| Crystal | Space group | System | Method | Remark | Result |
|---|---|---|---|---|---|
| amorphous InGaZnO4 (cooled at 3 K/ps) | - | Ga atom (bonded to 4 O; 3.71 Å from the defect) at an O vacancy with one H 2.1 Å away (charge -1; as H on metal; the missing O was bonded to 2 In, 1 Ga and 1 Zn; the metals nearest to the vacant site are In at 1.3 Å, In at 2.1 Å, Ga at 2.3 Å, Zn at 2.7 Å and Ga at 3.4 Å) | DFT-r2SCAN | not checked against measurements; a learned potential made the glass; metals trap two of the electrons, and in HSE06 such forms are almost never as stable as charge +1; without the cell's charged background, about 0.2 eV higher per unit of positive charge; with the core hole its sign may differ | initial-state Ga 1s core-level binding energy shift relative to the Ga average in the defect-free film 0.11 eV; initial-state contribution to the Ga 1s binding energy shift, referenced to the same atom with no defect present 0.20 eV |
| monoclinic zirconium oxide | - | strontium-nitrogen pair (Sr_Zr–N_O), charge -1, at a 3-fold site of O, C1 symmetry, local vibrational mode: the only one, mainly a stretch of O-N | HSE06 at r2SCAN's lattice | its lab check passed, but had no case like this; may lie within the host's longitudinal optical band | mode frequency (harmonic) 904 cm-1 |
| hafnium mononitride (HfN) | #225 | bromine trapped by the nitrogen vacancy, Br with 6 Hf and 12 N neighbors | DFT-r2SCAN | - | closest Br-Hf contact 2.53 angstrom; closest Br-N contact 3.20 angstrom; Br offset from the closest perfect-lattice N position (a vacancy) 0.00 angstrom |
| amorphous ternary oxide containing indium and gallium in a mole ratio of 1 to 5 | - | In atom (bonded to 6 O; 2.59 Å from the defect) at interstitial H (charge +1; as a hydroxyl; nearest metals Ga at 2.5 Å, In at 2.6 Å, Ga at 2.6 Å, Ga at 2.7 Å and In at 2.8 Å) | LAK on r2SCAN geometries | such values missed their lab check, which had only other elements; a learned potential made the glass | ¹¹⁵In nuclear quadrupole coupling constant (C_Q) -275 MHz |
| amorphous ternary oxide containing indium and zinc in a mole ratio of 5 to 1 | - | In atom (bonded to 6 O; 2.86 Å from the defect) at interstitial H (charge -1; as a hydroxyl; nearest metals In at 2.5 Å, In at 2.5 Å, In at 2.6 Å, In at 2.9 Å and In at 2.9 Å) | LAK on r2SCAN geometries | such values missed their lab check, which had only other elements; a learned potential made the glass; the structure isn't a minimum in HSE06; it may ionize in a larger cell; metals trap two of the electrons, and in HSE06 such forms are almost never as stable as charge +1; includes a lasting rearrangement of the glass | ¹¹⁵In nuclear quadrupole coupling constant (C_Q) 388 MHz |
| P monomer on Pd(111) | - | - | DFT-PBEsol | - | d_min(adatom–Pd) at the saddle point of the lowest-energy hopping path 2.16 angstrom; Δz from the clean surface's topmost atom, at the saddle point of the hop with the lowest activation energy 1.42 angstrom; Bader charge at the saddle point of the lowest-barrier hop 0.33 e; absolute Hirshfeld spin moment of the adatom at the saddle point of the easiest hop 0.00 Bohr magnetons |
| Al(dmap)I adsorbed on Al/Cu-terminated η2-CuAl(001) (axes b < c < a) | - | dmap: 1-dimethylamino-2-propoxide | r2SCAN+rVV10//rev-vdW-DF2 | the same calculation in rev-vdW-DF2 missed its lab check | formation energy with respect to solid Al and gas-phase CH4, H2O, NH3, HI and H2 0.44 eV |
| interstitial H near the interface of Si2N2O on Si(001) | - | 0.5 Å into the Si from interface 1, bonded to 1 Si at charge +1, bonded to 1 Si at charge -1 | TASK | one site in one model; includes a wider rearrangement of the stack; not converged with the cell's size; the same calculation in HSE06 missed its lab check | thermodynamic charge-state transition energy (+1/-1) from the top of the silicon valence band 0.43 eV |